First-principles data

Q: What does r²SCAN give for MgTiTeO6 (P312)?
A: The formation enthalpy is -2.26 eV atom⁻¹.

Task: estimate the r²SCAN+SOC result for Y3PtGa3Si2 (P-62m).
Answer: formation enthalpy -0.87 eV atom⁻¹

Task: estimate the PET-OMAD-S (machine-learned potential) result for BaSnS2 (P21/m).
Answer: formation enthalpy -1.26 eV atom⁻¹

Task: estimate the r²SCAN result for Ti2W (Cmcm).
Answer: formation enthalpy 0.12 eV atom⁻¹

Task: estimate the vdW-DF-cx result for calcium hexafluoroplumbate(IV) (R-3) (remark: doubtful: it includes the strain energy of another functional's geometry).
Answer: formation enthalpy -2.73 eV atom⁻¹

Q: What does MS1 give for LaPdAuZn (R3m)?
A: The formation enthalpy is -0.75 eV atom⁻¹.

Task: estimate the HSE result for ZrCu4ZnAl2 (P4/mmm).
Answer: formation enthalpy -0.24 eV atom⁻¹

Task: estimate the r²SCAN+SOC result for Ga4NP2Bi (R3m).
Answer: formation enthalpy -0.09 eV atom⁻¹

Task: estimate the DFT-LDA result for Rb2SeI6 (Fm-3m) (remark: doubtful: it includes the strain energy of another functional's geometry).
Answer: formation enthalpy -1.02 eV atom⁻¹

Task: estimate the HSE result for PtAgCu2 (P4mm) (remark: doubtful: it includes the strain energy of another functional's geometry).
Answer: formation enthalpy -0.04 eV atom⁻¹

Task: estimate the RPA@r²SCAN result for LaFClI (R3m) (remark: doubtful: it includes the strain energy of another functional's geometry).
Answer: formation enthalpy -2.98 eV atom⁻¹

Q: What does r²SCAN give for CuGaC4P3N (R3m)?
A: The formation enthalpy is 0.83 eV atom⁻¹.

Task: estimate the r²SCAN result for CaSn2Te3 (P-3m1).
Answer: formation enthalpy -0.78 eV atom⁻¹

Task: estimate the r²SCAN+rVV10+SOC result for ordered MoS0.5Se0.5Te (R3m) (remark: doubtful: it includes the strain energy of another functional's geometry).
Answer: formation enthalpy -0.56 eV atom⁻¹

Task: estimate the DFT-LDA result for Sr3AsP (Pmmn).
Answer: formation enthalpy -1.10 eV atom⁻¹

Task: estimate the GGA-PBEsol result for MoPdZn2 (P4/mmm).
Answer: formation enthalpy -0.16 eV atom⁻¹

Q: What does r²SCAN+D3(BJ) give for BiSb3Te6 (Cm)?
A: The formation enthalpy is -0.16 eV atom⁻¹.

Q: What does RPA@r²SCAN give for ZrAl2Si (I4/mmm)?
A: The formation enthalpy is -0.46 eV atom⁻¹.

Q: What does AM05 give for ordered InP0.125As0.875 (R3m) (remark: doubtful: it includes the strain energy of another functional's geometry)?
A: The formation enthalpy is -0.21 eV atom⁻¹.

Q: What does PET-MAD-S 1.6 (machine-learned potential) give for ScPb (Cmcm)?
A: The formation enthalpy is -0.47 eV atom⁻¹.

Q: What does MACE-MPA-0 (machine-learned potential) give for Cu2ScGaS4 (I-4)?
A: The formation enthalpy is -0.86 eV atom⁻¹.

Task: estimate the r²SCAN result for LaPtN (P42/mmc).
Answer: formation enthalpy -1.04 eV atom⁻¹

Q: What does MACE-MPA-0 (machine-learned potential) give for Cr3MnGa2 (P4mm)?
A: The formation enthalpy is -0.09 eV atom⁻¹.

Q: What does GGA-PBEsol give for ordered Mg0.25Hg0.75S (I-42m)?
A: The formation enthalpy is -0.50 eV atom⁻¹.